formula	symmetry	system	theory	remark	result	measured
GeO2	I41/amd	-	TASK	-	computed band gap 3.89 eV	GeO2 (amorphous): optical gap = 5.6 eV (absorption edge, fused glass)
ordered Cd0.5Zn0.5Te	P-4m2, #115	uniaxial strain ∥ [100]: -1%	GGA-PBE	-	strain energy 0.370 meV per atom; uniaxial stress (+ tensile, − compressive) -0.414 GPa	-
ZrSi2O6	C222	on the lattice of GeSi2O6	r²SCAN	-	⟨dNN⟩ 1.624 Å; ⟨d⟩ from the Zr site to its 4 NNs 1.935 Å	-
Sn3S5Se	P3m1, #156	-	LDA	-	me* 0.31 m₀	-
Ni3Co3Fe2	P-4m2, #115	-	PET-OMat-S (machine-learned potential)	-	lowest ω_opt(Γ) (< 0 if imaginary) 156.8 cm⁻¹	-
PtMn3N	P-4m2, #115	-	HSE06	-	maximum site-projected spin moment 3.814 μ_B	-
Ni3PdSi8	Cmmm, #65	-	GGA-PBEsol	-	calculated density 5.098 g/cm3; ⟨dNN⟩ 2.349 Å; cell parameter a 7.708 Å; lattice parameter b 11.13 Å; lattice constant c 3.851 Å; ⟨d⟩ from the Pd site to its 8 NNs 2.448 Å	-
ReW3O12	Cm, #8	at 5 gigapascals	PET-OMat-S (machine-learned potential)	doubtful	average volume per atom 13.9 Å³/atom	-